{"compound": "InB3N4", "space_group": "P-4m2", "method": "optB86b-vdW", "enthalpy of formation [eV atom⁻¹]": -0.62}
{"compound": "Sc2InGaO6 (scandium indium gallium oxide)", "space_group": "P-3m1", "method": "PBEsol", "single-crystal elastic constant C13 [GPa]": 85.68, "single-crystal elastic constant C33 [GPa]": 264.6, "single-crystal elastic constant C44 [GPa]": 63.40, "Poisson's ratio ν_H in the Hill approximation": 0.379, "polycrystalline longitudinal sound velocity [km/s]": 6.700, "aggregate shear-wave velocity V_S [km/s]": 2.958}
{"compound": "Pb3Hg2Se2Te3", "space_group": "R3m", "method": "BLYP", "near-Fermi-level density of states (DOS, window half-width ≈ 0.2 eV) [states/eV per atom]": 0.220}
{"compound": "rutile iridium oxide", "system": "under uniaxial strain of -1% in the [110] direction", "method": "PBEsol", "near-Fermi-level density of states (DOS, window half-width ≈ 0.2 eV) [states/eV per atom]": 0.469, "Drude ħω_p (rms average over x, y and z) [eV]": 3.959, "orientation-averaged ρλ product [10⁻¹⁶ Ω m²]": 11.81, "energy difference ΔE with respect to the unstrained lattice [meV atom⁻¹]": 1.544, "applied uniaxial stress (σ > 0 for tension) [GPa]": -4.852}
{"compound": "VP2", "space_group": "C2/m", "system": "+1.6% uniaxial strain along [001]", "method": "LDA", "mean atomic volume [Å³ per atom]": 13.2}
{"compound": "In2Al3GaAs4P2", "space_group": "Cm", "system": "at 3 gigapascals", "method": "PBEsol", "mean atomic volume [Å³ per atom]": 22.7}
{"compound": "CdCN2 (cadmium cyanamide)", "space_group": "R-3m", "system": "strained +2.4% in shear between [11-20] and [1-100]", "method": "r2SCAN+D3(BJ)", "remark": "without LO-TO splitting", "ω_max(Γ) [1/cm]": 2053}
{"compound": "ordered Cd0.75Hg0.25Se", "space_group": "R3m", "method": "Stillinger-Weber (force field)", "mean atomic volume [Å³ per atom]": 27.8}
{"compound": "Cs2TiBr5I", "space_group": "I4mm", "system": "-0.5% biaxial strain in the (110) plane", "method": "r2SCANh+SOC", "mean atomic volume [Å³ per atom]": 36.6}
{"compound": "BeCu2SnTe4 (beryllium copper tin telluride)", "space_group": "I-4", "system": "under uniaxial strain of -1.6% in the [100] direction", "method": "r2SCAN", "mean atomic volume [Å³ per atom]": 26.9}
{"compound": "BaLa2O4 (barium lanthanum oxide)", "space_group": "Cmcm", "method": "PET-MAD-S 1.6 (machine-learned potential)", "mean atomic volume [Å³ per atom]": 18.3}
{"compound": "fluorite calcium fluoride", "system": "[110] axis strained by +2%, remaining dimensions unchanged", "method": "r2SCAN", "average nearest-neighbor distance [Å]": 2.359, "minimum first-shell distance around Ca [Å]": 2.359, "maximum first-shell Ca–neighbour separation r_max [Å]": 2.383}
{"compound": "WPt2S6", "space_group": "C2/m", "method": "r2SCAN+rVV10", "mean atomic volume [Å³ per atom]": 19.8}
{"compound": "intermetallic NiAuIn", "space_group": "Imma", "method": "MACE-MPA-0 (machine-learned potential)", "mean atomic volume [Å³ per atom]": 19.0}
{"compound": "2H-WSe2", "space_group": "P63/mmc", "system": "-1% uniaxial strain along [0001]", "method": "r2SCAN+D3(BJ)", "energy difference ΔE with respect to the unstrained lattice [meV atom⁻¹]": 0.410, "applied uniaxial stress (σ > 0 for tension) [GPa]": -0.568}
{"compound": "La4Se3SCl4", "space_group": "Pm", "method": "SevenNet-l3i5 (machine-learned potential)", "enthalpy of formation [eV atom⁻¹]": -2.24}